DFT results

With LDA, we obtain for the (001) surface of Sc2InN3 [Cmcm] (4.5 Å film) (remark: doubtful: it includes the strain energy of another functional's geometry) a surface energy of 1.27 J m⁻².